monoclinic ordered Ga<sub>0.625</sub>Al<sub>0.375</sub>P [Pm, #6], neutral vacant P site (VP) (site 3 of 8), 32-atom supercell; PBEsol+D3 (remark: doubtful); M<sub>tot</sub> per cell 0.327 μB; maximum atom-resolved spin moment 0.033 μB
wurtzite-stannite MgCu<sub>2</sub>SiSe<sub>4</sub>, Bi-for-Si substitution (BiSi), sublattice concentration 1/4; rev-vdW-DF2 (remark: doubtful); M<sub>tot</sub> per cell 0.336 μB; maximum atom-resolved spin moment 0.034 μB